Simulation summary

At the HSE06+D3 level, SnH3Cl (Cmc21) shows an average volume per atom of 19 Å^3/atom.